Computed values

When CuTiP₂ (P4/nmm) (in the unit cell of CuZrP₂) is calculated with r2SCAN meta-GGA, the intrinsic resistivity at 300 K is 45 μΩ cm.
We ran rev-vdW-DF2 on Pt2Sn (I4/mmm) and found that its density of states within about 0.2 eV of the Fermi energy is 0.359 states/eV per atom and its mean Fermi speed is 10.27 10⁵ m/s.
When SrAs (Immm) is calculated with DFT (PBEsol), the volume is 32 Å³ per atom.
We ran rVV10 on TiVMoSnS8 (P2/m) and found that its computed band gap is 0.0 eV.
When CsGeSbI6 (P312) (at 1 GPa) is calculated with PBE0 (remark: without LO-TO splitting), the highest-frequency Γ mode without LO–TO splitting is 168 cm-1.
We ran DFT (PBEsol) on Ga₂Al₃N₃P₂ (R3m) and found that its density of states within about 0.2 eV of the Fermi energy is 0.110 states/eV per atom.
We ran r2SCAN meta-GGA on Cs2Mg2Au2Se3S (Cm) and found that its mean bond length at the S site for 3-fold coordination is 2.428 Å and its mean bond length at the Se site for 3-fold coordination is 2.555 Å.
When ordered In₀.₂₅Ga₀.₇₅P (P3m1) (-1.2% biaxial strain parallel to (101̄0)) is calculated with r2SCAN meta-GGA, the elastic strain energy is 3.513 meV/atom and the mean in-plane normal stress in the tension-positive convention is -2.204 GPa.